Simulation summary

* pyrite-type SiN₂: HSE06 hybrid DFT calculated smallest valence-to-conduction band gap at the same k-point 7.461 eV
* tetragonal strontium tungstate(101), 14.8 Å film: HSE06 hybrid DFT calculated smallest valence-to-conduction band gap at the same k-point 6.097 eV
* Li1 O2 Ta1 (P6₃/mmc, hexagonal): DFT (PBEsol) calculated smallest valence-to-conduction band gap at the same k-point 1.916 eV
* Ag1 Bi2 Cl1 S3(010) (P2₁/m, monoclinic), 9.9 Å film: HSE06@PBE calculated smallest valence-to-conduction band gap at the same k-point 2.159 eV